First-principles data

DFT-PBE predicts that Sc5GaN6 in P-3m1 (remark: doubtful: it includes the strain energy of another functional's geometry) has an enthalpy of formation of -1.60 eV atom⁻¹.

DFT-PBE predicts that tetragonal Ba₂NbO₆Pb in P4/mmm has an average DOS within approximately ±0.2 eV of the Fermi level of 0.087 states/eV per atom.

DFT-PBE predicts that cubic barium metastannate (-1.5% axial strain along [001] at fixed cross-section) (remark: doubtful) has a harmonic mean of the directional hole effective masses of 1.006 m_0.

DFT-PBEsol predicts that hexagonal Cu₃Sn in P6₃/mmc (uniaxial strain ε = +1.5% along [11̄00]) (remark: doubtful) has an average DOS within approximately ±0.2 eV of the Fermi level of 0.284 states/eV per atom.